Calculations on LaCoSn in P4/nmm with DFT (PBEsol) yield a near-Fermi-level density of states (DOS, window half-width ≈ 0.2 eV) of 0.844 states/eV per atom, a spin polarisation near the Fermi level of -1.00 %, a maximum spin magnetic moment on a single atom of 0.679 Bohr magnetons, a MAE (positive for easy axis) of 0.024 meV per atom, a magnetocrystalline anisotropy energy per unit volume (positive values favor an easy axis) of 0.164 MJ/m³ and an orbital magnetic moment μL of the most magnetic species of 0.054 Bohr magnetons. Calculations on GeIr2Zn in Fm-3m with GW (G₀W₀@PBEsol) yield a near-Fermi-level density of states (DOS, window half-width ≈ 0.2 eV) of 0.321 states/eV per atom. Calculations on IrMgSc2 in P4/mmm (+1% biaxial strain in (110), no Poisson relaxation) with r2SCAN meta-GGA yield a near-Fermi-level density of states (DOS, window half-width ≈ 0.2 eV) of 0.539 states/eV per atom, an average vF of 4.337 10⁵ m/s, a strain-induced change in total energy of 1.846 meV per atom and a direction-averaged in-plane stress σip (positive for tension) of 1.555 GPa. Calculations on La3N2Sn in I4/mmm (at 3 GPa) with MS2 yield a near-Fermi-level density of states (DOS, window half-width ≈ 0.2 eV) of 0.539 states/eV per atom. With TM, we obtain for BCo6Ti2 in Fm-3m a near-Fermi-level density of states (DOS, window half-width ≈ 0.2 eV) of 0.337 states/eV per atom, a spin polarisation near the Fermi level of -65.20 % and a maximum spin magnetic moment on a single atom of 0.631 Bohr magnetons. With WC, we obtain for InSSc2 in R-3m (uniaxial strain ε = +1.5% along [1-100]) a near-Fermi-level density of states (DOS, window half-width ≈ 0.2 eV) of 0.522 states/eV per atom and an average vF of 3.793 10⁵ m/s. With r2SCAN meta-GGA, we obtain for Ge2PdRuSi2 in R-3m (in the RuNiGe2Si2 lattice) a near-Fermi-level density of states (DOS, window half-width ≈ 0.2 eV) of 0.339 states/eV per atom. With DFT (PBEsol), we obtain for HfTi3C3Si in R3m (+1% uniaxial strain along [0001], other dimensions held) a near-Fermi-level density of states (DOS, window half-width ≈ 0.2 eV) of 0.302 states/eV per atom, a strain-induced change in total energy of 1.348 meV per atom and a σ_uniaxial (tensile > 0) of 3.473 GPa.